First-principles data

With r²SCAN, we obtain for Ge₃LiPt₄Sr₂ (P4̄m2, no. 115) a nearest neighbours (Pt–Ge) of 2.50 Å, a nearest neighbours (Li–Pt) of 2.55 Å and a nearest neighbours (Sr–Pt) of 3.28 Å.
Calculations on AlNi₄Si (C2/m, no. 12) with r²SCAN yield a nearest neighbours (Ni–Si) of 2.30 Å and a nearest neighbours (Ni–Al) of 2.41 Å.
Calculations on Ga₅HfSc₂ (I4mm, no. 107) with r²SCAN yield a nearest neighbours (Ga–Ga) of 2.64 Å, a nearest neighbours (Hf–Ga) of 2.70 Å and a nearest neighbours (Sc–Ga) of 2.83 Å.
With r²SCAN, we obtain for Pt₃Si₄TiY₂ (P4̄m2, no. 115) a nearest neighbours (Pt–Si) of 2.41 Å, a nearest neighbours (Ti–Si) of 2.54 Å and a nearest neighbours (Y–Si) of 3.12 Å.
With r²SCAN, we obtain for Ag₂GeInSr (Imm2, no. 44) a nearest neighbours (Ag–Ge) of 2.57 Å, a nearest neighbours (In–Ge) of 2.76 Å and a nearest neighbours (Sr–Ge) of 3.38 Å.
Calculations on Pt₂RhZn₃ (P4/mmm, no. 123) with r²SCAN yield a nearest neighbours (Rh–Zn) of 2.57 Å and a nearest neighbours (Pt–Zn) of 2.63 Å.
With r2SCAN+rVV10, we obtain for Cs2Sr2USe6 (C2/m) a nearest neighbours (U–Se) of 2.70 Å, a nearest neighbours (Sr–Se) of 3.08 Å and a nearest neighbours (Cs–Se) of 3.58 Å.
Calculations on B₂PRu₅Zr₂ (P4/mbm, no. 127) with r²SCAN yield a nearest neighbours (Ru–B) of 2.22 Å, a nearest neighbours (Ru–P) of 2.53 Å and a nearest neighbours (Zr–B) of 2.63 Å.
Calculations on FeH₂Li₃O₁₀P₂V (P1, no. 1) with r2SCAN+U yield a nearest neighbours (H–O) of 0.97 Å, a nearest neighbours (P–O) of 1.51 Å, a nearest neighbours (Li–O) of 1.95 Å, a nearest neighbours (V–O) of 1.95 Å and a nearest neighbours (Fe–O) of 2.09 Å.
Calculations on BaCsF₆Ti (Imma, no. 74) with r2SCAN+U yield a nearest neighbours (Ti–F) of 1.95 Å, a nearest neighbours (Ba–F) of 2.52 Å and a nearest neighbours (Cs–F) of 2.96 Å.
With r2SCAN+rVV10, we obtain for AgBrOPb (P4/nmm, no. 129) a nearest neighbours (Pb–O) of 2.30 Å and a nearest neighbours (Ag–Br) of 2.79 Å.
With r2SCAN+U, we obtain for CaF₆LiMo (P4₂nm, no. 102) a nearest neighbours (Mo–F) of 2.07 Å, a nearest neighbours (Li–F) of 2.09 Å and a nearest neighbours (Ca–F) of 2.21 Å.
Calculations on As₃Ge₃Rb (Pnma, no. 62) with r2SCAN+rVV10 yield a nearest neighbours (Ge–As) of 2.42 Å and a nearest neighbours (Rb–As) of 3.42 Å.
With r²SCAN, we obtain for CaSn₂Sr₂ (P4/mbm, no. 127) a nearest neighbours (Sn–Sn) of 2.93 Å, a nearest neighbours (Ca–Sn) of 3.38 Å and a nearest neighbours (Sr–Sn) of 3.48 Å.
With r²SCAN, we obtain for B₄TbV (Pbam, no. 55) a nearest neighbours (B–B) of 1.76 Å, a nearest neighbours (V–B) of 2.29 Å and a nearest neighbours (Tb–B) of 2.63 Å.
With r2SCAN+rVV10, we obtain for GeNi₅Se₂ (I4/mmm, no. 139) a nearest neighbours (Ni–Se) of 2.32 Å, a nearest neighbours (Ni–Ge) of 2.48 Å and a nearest neighbours (Ni–Ni) of 2.48 Å.
With r²SCAN, we obtain for CuF₈Hg₂ (C2/m, no. 12) a nearest neighbours (Cu–F) of 1.80 Å and a nearest neighbours (Hg–F) of 2.18 Å.
With r²SCAN, we obtain for Co₂Fe (C2/m, no. 12) a nearest neighbours (Fe–Co) of 2.42 Å.
Calculations on CsF₆MoSn (Imma, no. 74) with r2SCAN+U yield a nearest neighbours (Mo–F) of 2.05 Å, a nearest neighbours (Sn–F) of 2.32 Å and a nearest neighbours (Cs–F) of 3.16 Å.
Calculations on Al₃B₂Fe₄ (P4/mmm, no. 123) with r²SCAN yield a nearest neighbours (Fe–B) of 1.99 Å, a nearest neighbours (Al–B) of 2.25 Å and a nearest neighbours (Fe–Al) of 2.39 Å.
Calculations on CaCuGeO₄·H₂O (P2₁/c, no. 14) with r2SCAN+U yield a nearest neighbours (O–H) of 0.99 Å, a nearest neighbours (Ge–O) of 1.74 Å, a nearest neighbours (Cu–O) of 1.92 Å and a nearest neighbours (Ca–O) of 2.31 Å.
With r²SCAN, we obtain for Ti2O (Cmcm) a nearest neighbours (Ti–O) of 2.07 Å.
With r²SCAN, we obtain for Ag₃Ga₃In (P6₃/mmc, no. 194) a nearest neighbours (Ag–Ga) of 2.68 Å and a nearest neighbours (Ag–In) of 2.93 Å.
Calculations on C₁₁H₁₇N₃O₄S (P1̄, no. 2) with r2SCAN+rVV10 yield a nearest neighbours (C–S) of 1.70 Å.